Simulation summary

| Formula | Symmetry | Case | Method | Result |
|---|---|---|---|---|
| K2MgC2O6 | R-3m, no. 166 | - | HSE06+BSE | exciton binding energy (lowest direct state) 2.638 eV; index of refraction at 589 nm (excitons included) 1.648 |
| Y3GeSe2 | C2/m, no. 12 | - | mBEEF | volume 24.7 A^3/atom |
| YLuBiO2 | I4mm, no. 107 | - | MACE-MPA-0 (machine-learned potential) | volume 19.8 A^3/atom |
| CoPtNi2 | P4/mmm, no. 123 | - | LDA | volume 11.4 A^3/atom |
| ordered Sr0.25Ca0.75Se2 | P2, no. 3 | - | PBE0 | theoretical bandgap 2.02 eV |
| Mg2Cd2SSe2Te | Amm2 | - | PBEsol | volume 27.7 A^3/atom |
| Ga2Al2AsSb3 | R3m | on the lattice of Ga2Al2PSb3 | r²SCAN | mean nearest-neighbor separation 2.566 Å; As-site bond length averaged over the 4 nearest neighbours 2.527 Å |
| Zn3SnS4 | P4/mmm, no. 123 | - | HISS | theoretical bandgap 0.00 eV |